Calculated properties

Na2PdRh2Se6 (space group C2/m) was studied in DFT (r2SCAN), where its n-type DOS effective mass equals 1.2 mₑ, its effective DOS Nc (T = 300 K) equals 3.4e+19 per cm³, its gap to the next-higher conduction band equals 0.31 eV, its effective mass (holes) equals 1.3 mₑ, its hole DOS mass mdh equals 1.9 mₑ and its valence band effective density of states Nv at 300 K equals 6.4e+19 per cm³.
Within DFT (r2SCAN), KSc(SO4)2 (space group C2/m) is found to have an n-type DOS effective mass of 6.6 mₑ, an effective DOS Nc (T = 300 K) of 4.2e+20 per cm³, a gap to the next-higher conduction band of 0.17 eV, an effective mass (holes) of 3.9 mₑ, a hole DOS mass mdh of 8.0 mₑ and a valence band effective density of states Nv at 300 K of 5.7e+20 per cm³.
Within r2SCAN+rVV10, RbBiTeSe (space group R3m) is found to have an n-type DOS effective mass of 0.26 mₑ, an effective DOS Nc (T = 300 K) of 3.3e+18 per cm³, a gap to the next-higher conduction band of 1.04 eV, an effective mass (holes) of 1.4 mₑ, a hole DOS mass mdh of 6.5 mₑ and a valence band effective density of states Nv at 300 K of 4.2e+20 per cm³.
SrBeGe2O6 (space group C2/c, #15) was studied in DFT (r2SCAN), where its n-type DOS effective mass equals 0.47 mₑ, its effective DOS Nc (T = 300 K) equals 8.1e+18 per cm³, its gap to the next-higher conduction band equals 1.31 eV, its effective mass (holes) equals 5.4 mₑ, its hole DOS mass mdh equals 7.4 mₑ and its valence band effective density of states Nv at 300 K equals 5.1e+20 per cm³.
Within r2SCAN+rVV10, Cs2AgLuBr6 (space group Fm-3m, #225) is found to have an n-type DOS effective mass of 0.28 mₑ, an effective DOS Nc (T = 300 K) of 3.8e+18 per cm³, a gap to the next-higher conduction band of 0.80 eV, an effective mass (holes) of 0.86 mₑ, a hole DOS mass mdh of 7.0 mₑ and a valence band effective density of states Nv at 300 K of 4.6e+20 per cm³.
Within r2SCAN+U, BaDyFe4O7 (space group P21, #4) is found to have an n-type DOS effective mass of 13 mₑ, an effective DOS Nc (T = 300 K) of 1.1e+21 per cm³, a splitting between the lowest CB and the next like-spin CB of 0.00 eV, a ΔE from CBM to opposite-spin CBM of 0.17 eV, an effective mass (holes) of 32 mₑ and a hole DOS mass mdh of 14 mₑ.
Within r2SCAN+rVV10, Rb2Li2ThTe4 (space group C2/m, #12) is found to have an n-type DOS effective mass of 1.8 mₑ, an effective DOS Nc (T = 300 K) of 6.2e+19 per cm³, a gap to the next-higher conduction band of 0.85 eV, an effective mass (holes) of 1.2 mₑ, a hole DOS mass mdh of 2.5 mₑ and a valence band effective density of states Nv at 300 K of 9.9e+19 per cm³.
Within r2SCAN+rVV10, C4H10N10O8P2Zn3 (space group C2/c) is found to have an n-type DOS effective mass of 0.81 mₑ, an effective DOS Nc (T = 300 K) of 1.8e+19 per cm³, a gap to the next-higher conduction band of 0.22 eV, an effective mass (holes) of 5.9 mₑ, a hole DOS mass mdh of 4.8 mₑ and a valence band effective density of states Nv at 300 K of 2.6e+20 per cm³.
Within r2SCAN+U, Sr2LaUO6 (space group P21/c, #14) is found to have an n-type DOS effective mass of 2.5 mₑ, an effective DOS Nc (T = 300 K) of 9.8e+19 per cm³, a splitting between the lowest CB and the next like-spin CB of 0.00 eV, a ΔE from CBM to opposite-spin CBM of 0.18 eV, a hole DOS mass mdh of 28 mₑ and a valence band effective density of states Nv at 300 K of 3.6e+21 per cm³.
Na2TlIrF8 (space group Cmmm) was studied in DFT (r2SCAN), where its n-type DOS effective mass equals 2.5 mₑ, its effective DOS Nc (T = 300 K) equals 9.9e+19 per cm³, its gap to the next-higher conduction band equals 2.00 eV, its hole DOS mass mdh equals 32 mₑ, its valence band effective density of states Nv at 300 K equals 4.6e+21 per cm³ and its VB1–VB2 splitting equals 0.08 eV.
Mg2SCl2 (space group P-3m1) was studied in r2SCAN+rVV10, where its n-type DOS effective mass equals 1.3 mₑ, its effective DOS Nc (T = 300 K) equals 3.5e+19 per cm³, its gap to the next-higher conduction band equals 1.31 eV, its effective mass (holes) equals 1.4 mₑ, its hole DOS mass mdh equals 4.1 mₑ and its valence band effective density of states Nv at 300 K equals 2.1e+20 per cm³.
Fr2ICl (space group R-3m, #166) was studied in r2SCAN+rVV10, where its n-type DOS effective mass equals 0.33 mₑ, its effective DOS Nc (T = 300 K) equals 4.9e+18 per cm³, its gap to the next-higher conduction band equals 1.94 eV, its effective mass (holes) equals 6.6 mₑ, its hole DOS mass mdh equals 11 mₑ and its valence band effective density of states Nv at 300 K equals 8.7e+20 per cm³.
K6ZnO4 (space group P63mc, #186) was studied in DFT (r2SCAN), where its n-type DOS effective mass equals 0.49 mₑ, its effective DOS Nc (T = 300 K) equals 8.6e+18 per cm³, its gap to the next-higher conduction band equals 1.67 eV, its effective mass (holes) equals 34 mₑ, its hole DOS mass mdh equals 26 mₑ and its valence band effective density of states Nv at 300 K equals 3.3e+21 per cm³.
K2Cu2PdBr6 (space group C2/m) was studied in r2SCAN+rVV10, where its n-type DOS effective mass equals 4.7 mₑ, its effective DOS Nc (T = 300 K) equals 2.6e+20 per cm³, its gap to the next-higher conduction band equals 2.87 eV, its effective mass (holes) equals 3.5 mₑ, its hole DOS mass mdh equals 4.3 mₑ and its valence band effective density of states Nv at 300 K equals 2.2e+20 per cm³.
Within r2SCAN+U, NaTiP2O7 (space group P21/c) is found to have an n-type DOS effective mass of 10 mₑ, an effective DOS Nc (T = 300 K) of 8e+20 per cm³, a splitting between the lowest CB and the next like-spin CB of 0.00 eV, a ΔE from CBM to opposite-spin CBM of 0.63 eV, an effective mass (holes) of 16 mₑ and a hole DOS mass mdh of 8.5 mₑ.
magnesium bisulfate (space group P21/c, #14) was studied in DFT (r2SCAN), where its n-type DOS effective mass equals 0.55 mₑ, its effective DOS Nc (T = 300 K) equals 1e+19 per cm³, its gap to the next-higher conduction band equals 1.87 eV, its effective mass (holes) equals 4.0 mₑ, its hole DOS mass mdh equals 4.2 mₑ and its valence band effective density of states Nv at 300 K equals 2.1e+20 per cm³.
Aurivillius-phase BBN was studied in DFT (r2SCAN), where its n-type DOS effective mass equals 1.2 mₑ, its effective DOS Nc (T = 300 K) equals 3.1e+19 per cm³, its gap to the next-higher conduction band equals 0.04 eV, its effective mass (holes) equals 2.7 mₑ, its hole DOS mass mdh equals 4.6 mₑ and its valence band effective density of states Nv at 300 K equals 2.5e+20 per cm³.
Within r2SCAN+rVV10, Li2(OH)Cl (space group P4mm) is found to have an n-type DOS effective mass of 0.51 mₑ, an effective DOS Nc (T = 300 K) of 9.2e+18 per cm³, a gap to the next-higher conduction band of 1.83 eV, an effective mass (holes) of 2.0 mₑ, a hole DOS mass mdh of 4.2 mₑ and a valence band effective density of states Nv at 300 K of 2.2e+20 per cm³.
Within DFT (r2SCAN), Sr4RhNbO8 (space group Cmmm) is found to have an n-type DOS effective mass of 1.5 mₑ, an effective DOS Nc (T = 300 K) of 4.5e+19 per cm³, a gap to the next-higher conduction band of 0.73 eV, an effective mass (holes) of 1.9 mₑ, a hole DOS mass mdh of 4.2 mₑ and a valence band effective density of states Nv at 300 K of 2.1e+20 per cm³.
Within DFT (r2SCAN), Bi3O4F (space group P2/c) is found to have an n-type DOS effective mass of 0.50 mₑ, an effective DOS Nc (T = 300 K) of 8.9e+18 per cm³, a gap to the next-higher conduction band of 0.31 eV, an effective mass (holes) of 2.4 mₑ, a hole DOS mass mdh of 2.8 mₑ and a valence band effective density of states Nv at 300 K of 1.2e+20 per cm³.
NaLa5S8 (space group I-4) was studied in DFT (r2SCAN), where its n-type DOS effective mass equals 0.81 mₑ, its effective DOS Nc (T = 300 K) equals 1.8e+19 per cm³, its gap to the next-higher conduction band equals 0.19 eV, its effective mass (holes) equals 1.4 mₑ, its hole DOS mass mdh equals 4.9 mₑ and its valence band effective density of states Nv at 300 K equals 2.7e+20 per cm³.
Within r2SCAN+rVV10, CsYZn2Cl8 (space group R-3, #148) is found to have an n-type DOS effective mass of 6.3 mₑ, an effective DOS Nc (T = 300 K) of 4e+20 per cm³, a gap to the next-higher conduction band of 0.05 eV, an effective mass (holes) of 8.5 mₑ, a hole DOS mass mdh of 12 mₑ and a valence band effective density of states Nv at 300 K of 1.1e+21 per cm³.
Within r2SCAN+rVV10, Tl3Pu2TiTe6 (space group C2/m, #12) is found to have an n-type DOS effective mass of 4.8 mₑ, an effective DOS Nc (T = 300 K) of 2.6e+20 per cm³, a splitting between the lowest CB and the next like-spin CB of 0.00 eV, a ΔE from CBM to opposite-spin CBM of 0.78 eV, an effective mass (holes) of 0.51 mₑ and a hole DOS mass mdh of 0.29 mₑ.
Within r2SCAN+U, CsLiUCl6 (space group P312, #149) is found to have an n-type DOS effective mass of 15 mₑ, an effective DOS Nc (T = 300 K) of 1.4e+21 per cm³, a splitting between the lowest CB and the next like-spin CB of 0.00 eV, a ΔE from CBM to opposite-spin CBM of 0.93 eV, a hole DOS mass mdh of 14 mₑ and a valence band effective density of states Nv at 300 K of 1.3e+21 per cm³.
Na5AuO2(CO3) (space group Pmm2, #25) was studied in DFT (r2SCAN), where its n-type DOS effective mass equals 1.4 mₑ, its effective DOS Nc (T = 300 K) equals 3.9e+19 per cm³, its gap to the next-higher conduction band equals 1.58 eV, its effective mass (holes) equals 13 mₑ, its hole DOS mass mdh equals 13 mₑ and its valence band effective density of states Nv at 300 K equals 1.2e+21 per cm³.
KMnF4·H2O (space group C2/c, #15) was studied in r2SCAN+U, where its n-type DOS effective mass equals 15 mₑ, its effective DOS Nc (T = 300 K) equals 1.4e+21 per cm³, its splitting between the lowest CB and the next like-spin CB equals 0.00 eV, its ΔE from CBM to opposite-spin CBM equals 0.05 eV, its effective mass (holes) equals 24 mₑ and its hole DOS mass mdh equals 14 mₑ.
Within r2SCAN+rVV10, C12H13NO4S (space group P-1, #2) is found to have an n-type DOS effective mass of 3.5 mₑ, an effective DOS Nc (T = 300 K) of 1.7e+20 per cm³, a gap to the next-higher conduction band of 0.01 eV, an effective mass (holes) of 5.5 mₑ, a hole DOS mass mdh of 5.4 mₑ and a valence band effective density of states Nv at 300 K of 3.2e+20 per cm³.
Cu2PuBr6 (space group P21/c) was studied in r2SCAN+rVV10, where its n-type DOS effective mass equals 5.5 mₑ, its effective DOS Nc (T = 300 K) equals 3.3e+20 per cm³, its splitting between the lowest CB and the next like-spin CB equals 0.00 eV, its ΔE from CBM to opposite-spin CBM equals 1.54 eV, its effective mass (holes) equals 11 mₑ and its hole DOS mass mdh equals 8.1 mₑ.
Within DFT (r2SCAN), Li3Ra2TaN4 (space group C2/c) is found to have an n-type DOS effective mass of 0.57 mₑ, an effective DOS Nc (T = 300 K) of 1.1e+19 per cm³, a gap to the next-higher conduction band of 0.15 eV, an effective mass (holes) of 2.3 mₑ, a hole DOS mass mdh of 8.6 mₑ and a valence band effective density of states Nv at 300 K of 6.4e+20 per cm³.
BaNiUS3 (space group Cmcm, #63) was studied in DFT (r2SCAN), where its n-type DOS effective mass equals 3.3 mₑ, its effective DOS Nc (T = 300 K) equals 1.5e+20 per cm³, its splitting between the lowest CB and the next like-spin CB equals 0.00 eV, its ΔE from CBM to opposite-spin CBM equals 0.23 eV, its effective mass (holes) equals 1.8 mₑ and its hole DOS mass mdh equals 1.6 mₑ.
Within DFT (r2SCAN), dicalcium stannate (space group Pbam, #55) is found to have an n-type DOS effective mass of 0.39 mₑ, an effective DOS Nc (T = 300 K) of 6.2e+18 per cm³, a gap to the next-higher conduction band of 1.30 eV, an effective mass (holes) of 3.0 mₑ, a hole DOS mass mdh of 7.2 mₑ and a valence band effective density of states Nv at 300 K of 4.9e+20 per cm³.
Within DFT (r2SCAN), Ba2HoO3Cl (space group P4/nmm, #129) is found to have an n-type DOS effective mass of 0.83 mₑ, an effective DOS Nc (T = 300 K) of 1.9e+19 per cm³, a gap to the next-higher conduction band of 0.57 eV, an effective mass (holes) of 1.6 mₑ, a hole DOS mass mdh of 3.8 mₑ and a valence band effective density of states Nv at 300 K of 1.8e+20 per cm³.